First-principles data

At the DFT-HSE06 level, GaPaTe [I4/mmm] shows a calculated band gap of 0.0 eV.
According to DFT-r2SCAN, Co<sub>3</sub>Ga<sub>4</sub> [C2/m] has a resistivity times mean free path along worst axis of 44.2 ×10⁻¹⁶ Ω m² and a spin polarisation of current of 93 %.